Task: estimate the r2SCAN result for Cr<sub>9</sub>CoB<sub>6</sub> (chromium cobalt boride) [No. 87].
Answer: density 6.72 g/cm³, energy above competing phases 44 meV/atom, cohesive energy 4.85 eV/atom and states at Fermi level 0.54 per eV per atom

Q: What does r²SCAN+rVV10 give for Cd1 Cl2 O2 Pb2 [No. 12]?
A: The density is 6.99 g/cm³, the energy above competing phases is -31 meV/atom and the cohesive energy is 3.70 eV/atom.

Task: estimate the r²SCAN+rVV10 result for Bi1 Sb1 Te1 [No. 156].
Answer: density 7.59 g/cm³, energy above competing phases 8 meV/atom, cohesive energy 2.76 eV/atom and states at Fermi level 0.04 per eV per atom

Q: What does r2SCAN give for Sc<sub>5</sub>Pt<sub>4</sub>Si<sub>6</sub> (scandium platinum silicide) [No. 71]?
A: The density is 7.85 g/cm³, the energy above competing phases is -19 meV/atom, the cohesive energy is 5.88 eV/atom and the states at Fermi level is 0.27 per eV per atom.

Task: estimate the r2SCAN result for V<sub>2</sub>SnC MAX phase [No. 194].
Answer: density 7.14 g/cm³, energy above competing phases 44 meV/atom, cohesive energy 5.44 eV/atom and states at Fermi level 0.56 per eV per atom

Task: estimate the r2SCAN result for BaSrCuSi [Amm2].
Answer: density 4.34 g/cm³, energy above competing phases 94 meV/atom, cohesive energy 3.36 eV/atom and states at Fermi level 0.60 per eV per atom

Q: What does r2SCAN give for HfZr<sub>2</sub>O (hafnium zirconium oxide) [No. 52]?
A: The density is 8.80 g/cm³, the energy above competing phases is 19 meV/atom, the cohesive energy is 6.64 eV/atom and the states at Fermi level is 0.43 per eV per atom.

Task: estimate the r²SCAN+rVV10 result for Fe2P-type Pt<sub>2</sub>Ge [No. 189].
Answer: density 16.76 g/cm³, energy above competing phases 48 meV/atom, cohesive energy 5.80 eV/atom and states at Fermi level 0.19 per eV per atom

Task: estimate the r2SCAN result for KSrBi<sub>2</sub>O<sub>6</sub> (potassium strontium bismuth oxide) [No. 121].
Answer: density 7.09 g/cm³, energy above competing phases 16 meV/atom, cohesive energy 4.06 eV/atom and states at Fermi level 0.09 per eV per atom

Q: What does r2SCAN give for B16 Ni1 P16 Si31 [No. 5]?
A: The density is 2.73 g/cm³, the energy above competing phases is 85 meV/atom and the cohesive energy is 4.90 eV/atom.

Q: What does r2SCAN give for Mn<sub>16</sub>Rh<sub>15</sub>HgSi<sub>16</sub> (manganese rhodium mercury silicide) [No. 8]?
A: The density is 7.54 g/cm³, the energy above competing phases is 39 meV/atom, the cohesive energy is 5.00 eV/atom and the states at Fermi level is 0.31 per eV per atom.

Task: estimate the r²SCAN+U result for Ho3CrO6 [R-3].
Answer: density 8.09 g/cm³ and energy above competing phases 26 meV/atom